DFT results

We ran r²SCAN with spin–orbit coupling on CuGaO2 [Pna21] and found that its valence-band spin splitting is 2 meV, its conduction-electron spin splitting is 3 meV and its SOC-induced spin-splitting parameter α (conduction band) is 0.14 eV Å.

When Na₃LuCl₆ [#148] is calculated with r²SCAN with spin–orbit coupling, the valence-band spin splitting is 0.00 meV, the VB spin-splitting coefficient α is 0.00 eV Å, the conduction-electron spin splitting is 0.00 meV and the SOC-induced spin-splitting parameter α (conduction band) is 0.00 eV Å.

We ran r²SCAN with spin–orbit coupling on C₈H₇NO₄S [#2] and found that its valence-band spin splitting is 0.00 meV, its VB spin-splitting coefficient α is 0.00 eV Å, its conduction-electron spin splitting is 0.00 meV and its SOC-induced spin-splitting parameter α (conduction band) is 0.00 eV Å.

When Zn(AsF₆)F [#74] is calculated with r²SCAN with spin–orbit coupling, the valence-band spin splitting is 0.00 meV, the VB spin-splitting coefficient α is 0.00 eV Å, the conduction-electron spin splitting is 0.00 meV and the SOC-induced spin-splitting parameter α (conduction band) is 0.00 eV Å.

When ScGeSbO₆ [#102] is calculated with r²SCAN with spin–orbit coupling, the valence-band spin splitting is 0.00 meV and the conduction-electron spin splitting is 0.00 meV.

We ran r²SCAN with spin–orbit coupling on Cu₂HgSiSe₂S₂ [#42] and found that its valence-band spin splitting is 3 meV, its VB spin-splitting coefficient α is 0.16 eV Å, its conduction-electron spin splitting is 6 meV and its SOC-induced spin-splitting parameter α (conduction band) is 0.46 eV Å.

When Li₃TeS₃Br [#160] is calculated with r²SCAN with spin–orbit coupling, the valence-band spin splitting is 27 meV and the conduction-electron spin splitting is 12 meV.

When Ba₂SrSb₂ [#164] is calculated with r²SCAN with spin–orbit coupling, the valence-band spin splitting is 0.00 meV, the VB spin-splitting coefficient α is 0.00 eV Å, the conduction-electron spin splitting is 0.00 meV and the SOC-induced spin-splitting parameter α (conduction band) is 0.00 eV Å.

We ran r²SCAN with spin–orbit coupling on Rb₃AuCl₂ [#139] and found that its valence-band spin splitting is 0.00 meV, its VB spin-splitting coefficient α is 0.00 eV Å, its conduction-electron spin splitting is 0.00 meV and its SOC-induced spin-splitting parameter α (conduction band) is 0.00 eV Å.

We ran r²SCAN with spin–orbit coupling on BPS₄ [#16] and found that its valence-band spin splitting is 0.00 meV and its conduction-electron spin splitting is 0.00 meV.

When AgAlS₂ [#160] is calculated with r²SCAN with spin–orbit coupling, the valence-band spin splitting is 13 meV and the conduction-electron spin splitting is 0.00 meV.

We ran r²SCAN with spin–orbit coupling on LiVOF₄ [#14] and found that its valence-band spin splitting is 0.00 meV, its VB spin-splitting coefficient α is 0.00 eV Å, its conduction-electron spin splitting is 0.00 meV and its SOC-induced spin-splitting parameter α (conduction band) is 0.00 eV Å.

We ran r²SCAN with spin–orbit coupling on Ba₂InAlO₅ [#74] and found that its valence-band spin splitting is 0.00 meV, its VB spin-splitting coefficient α is 0.00 eV Å, its conduction-electron spin splitting is 0.00 meV and its SOC-induced spin-splitting parameter α (conduction band) is 0.00 eV Å.

When Cs₂CaCdI₆ [#164] is calculated with r²SCAN with spin–orbit coupling, the valence-band spin splitting is 0.00 meV, the VB spin-splitting coefficient α is 0.00 eV Å, the conduction-electron spin splitting is 0.00 meV and the SOC-induced spin-splitting parameter α (conduction band) is 0.00 eV Å.

When C₂₀H₁₅AuN₂Sn [#15] is calculated with r²SCAN with spin–orbit coupling, the valence-band spin splitting is 0.00 meV, the VB spin-splitting coefficient α is 0.00 eV Å, the conduction-electron spin splitting is 0.00 meV and the SOC-induced spin-splitting parameter α (conduction band) is 0.00 eV Å.

When Tl₃ZrSb₃S₈ [#166] is calculated with r²SCAN with spin–orbit coupling, the valence-band spin splitting is 0.00 meV, the VB spin-splitting coefficient α is 0.00 eV Å, the conduction-electron spin splitting is 0.00 meV and the SOC-induced spin-splitting parameter α (conduction band) is 0.00 eV Å.

When NaRhF₄ [#14] is calculated with r²SCAN with spin–orbit coupling, the valence-band spin splitting is 0.00 meV, the VB spin-splitting coefficient α is 0.00 eV Å, the conduction-electron spin splitting is 0.00 meV and the SOC-induced spin-splitting parameter α (conduction band) is 0.00 eV Å.

We ran r²SCAN with spin–orbit coupling on Zn₂BeWN₄ [#31] and found that its valence-band spin splitting is 3 meV and its conduction-electron spin splitting is 0.00 meV.

When LiUO2(PO4) [P-1] is calculated with r²SCAN with spin–orbit coupling, the valence-band spin splitting is 0.00 meV, the VB spin-splitting coefficient α is 0.00 eV Å, the conduction-electron spin splitting is 0.00 meV and the SOC-induced spin-splitting parameter α (conduction band) is 0.00 eV Å.

When Rb2AgSb [Cmcm] is calculated with r²SCAN with spin–orbit coupling, the valence-band spin splitting is 0.00 meV, the VB spin-splitting coefficient α is 0.00 eV Å, the conduction-electron spin splitting is 0.00 meV and the SOC-induced spin-splitting parameter α (conduction band) is 0.00 eV Å.

We ran r²SCAN with spin–orbit coupling on C₁₀H₁₄ [#14] and found that its valence-band spin splitting is 0.00 meV, its VB spin-splitting coefficient α is 0.00 eV Å, its conduction-electron spin splitting is 0.00 meV and its SOC-induced spin-splitting parameter α (conduction band) is 0.00 eV Å.

When orthorhombic YCoO₃ is calculated with r²SCAN with spin–orbit coupling, the valence-band spin splitting is 0.00 meV, the VB spin-splitting coefficient α is 0.00 eV Å, the conduction-electron spin splitting is 0.00 meV and the SOC-induced spin-splitting parameter α (conduction band) is 0.00 eV Å.

When RaCl₄ [#12] is calculated with r²SCAN with spin–orbit coupling, the valence-band spin splitting is 0.00 meV, the VB spin-splitting coefficient α is 0.00 eV Å, the conduction-electron spin splitting is 0.00 meV and the SOC-induced spin-splitting parameter α (conduction band) is 0.00 eV Å.

When K6Be4O(CO3)6 [R-3] is calculated with r²SCAN with spin–orbit coupling, the valence-band spin splitting is 0.00 meV, the VB spin-splitting coefficient α is 0.00 eV Å, the conduction-electron spin splitting is 0.00 meV and the SOC-induced spin-splitting parameter α (conduction band) is 0.00 eV Å.

When HfPN₃ [#15] is calculated with r²SCAN with spin–orbit coupling, the valence-band spin splitting is 0.00 meV, the VB spin-splitting coefficient α is 0.00 eV Å, the conduction-electron spin splitting is 0.00 meV and the SOC-induced spin-splitting parameter α (conduction band) is 0.00 eV Å.

When CsRbSiSeS₂ [#12] is calculated with r²SCAN with spin–orbit coupling, the valence-band spin splitting is 0.00 meV, the VB spin-splitting coefficient α is 0.00 eV Å, the conduction-electron spin splitting is 0.00 meV and the SOC-induced spin-splitting parameter α (conduction band) is 0.00 eV Å.

When Al2SnOCl6 [P21/c] is calculated with r²SCAN with spin–orbit coupling, the valence-band spin splitting is 0.00 meV, the VB spin-splitting coefficient α is 0.00 eV Å, the conduction-electron spin splitting is 0.00 meV and the SOC-induced spin-splitting parameter α (conduction band) is 0.00 eV Å.

We ran r²SCAN with spin–orbit coupling on KSeO₃F [#164] and found that its valence-band spin splitting is 0.00 meV, its VB spin-splitting coefficient α is 0.00 eV Å, its conduction-electron spin splitting is 0.00 meV and its SOC-induced spin-splitting parameter α (conduction band) is 0.00 eV Å.

When AcZnGeH [#156] is calculated with r²SCAN with spin–orbit coupling, the valence-band spin splitting is 2 meV, the VB spin-splitting coefficient α is 0.13 eV Å, the conduction-electron spin splitting is 1 meV and the SOC-induced spin-splitting parameter α (conduction band) is 0.18 eV Å.

We ran r²SCAN with spin–orbit coupling on Cs₃AsO₄ [#62] and found that its valence-band spin splitting is 0.00 meV, its VB spin-splitting coefficient α is 0.00 eV Å, its conduction-electron spin splitting is 0.00 meV and its SOC-induced spin-splitting parameter α (conduction band) is 0.00 eV Å.

We ran r²SCAN with spin–orbit coupling on YTeO₃(NO₃) [#64] and found that its valence-band spin splitting is 0.00 meV, its VB spin-splitting coefficient α is 0.00 eV Å, its conduction-electron spin splitting is 0.00 meV and its SOC-induced spin-splitting parameter α (conduction band) is 0.00 eV Å.

When Zr₂Ni₂AlBi [#122] is calculated with r²SCAN with spin–orbit coupling, the valence-band spin splitting is 12 meV, the conduction-electron spin splitting is 12 meV and the SOC-induced spin-splitting parameter α (conduction band) is 0.27 eV Å.